DFT (PBEsol) run on tetragonal Cs2IrClBr5 [I4mm] finished: C13 = 9.12 GPa, C33 = 17.07 GPa, C44 = 7.73 GPa, maximum site-projected spin moment = 0.520 Bohr magnetons, ν (Hill average) = 0.285, speed of sound (longitudinal, polycrystalline) = 1.949 km s⁻¹
HSE12s run on rhombohedral Rb2KAu3Bi2 [R-3m] finished: C13 = 11.25 GPa, C33 = 36.89 GPa, C44 = 6.94 GPa, ν (Hill average) = 0.348, speed of sound (longitudinal, polycrystalline) = 1.799 km s⁻¹, transverse acoustic velocity v_T in polycrystalline form = 0.868 km s⁻¹
DFT (PBEsol) run on tetragonal TaIr2Ni [P4/mmm] finished: C13 = 243.4 GPa, C33 = 463.8 GPa, C44 = 189.6 GPa, ν (Hill average) = 0.283, speed of sound (longitudinal, polycrystalline) = 5.301 km s⁻¹, transverse acoustic velocity v_T in polycrystalline form = 2.917 km s⁻¹
DFT (PBEsol) run on tetragonal Na2InGaTe4 [I-4] finished: C13 = 19.47 GPa, C33 = 17.36 GPa, C44 = 9.45 GPa, ν (Hill average) = 0.380, speed of sound (longitudinal, polycrystalline) = 2.515 km s⁻¹, transverse acoustic velocity v_T in polycrystalline form = 1.108 km s⁻¹